{"compound": "AlZnPd2", "space_group": "I4/mmm", "method": "r²SCAN", "enthalpy of formation [eV per atom]": -0.74}
{"compound": "Ni4GeB(114) surface", "space_group": "Pnma", "system": "no spin", "method": "r²SCAN", "vacuum work function [eV]": 5.02}
{"compound": "ZnB6N6", "space_group": "P31m", "method": "r²SCAN", "enthalpy of formation [eV per atom]": -1.18}
{"compound": "MgThN2", "space_group": "R-3m", "method": "r²SCAN", "magnetization M [Bohr magnetons per atom]": 0.00}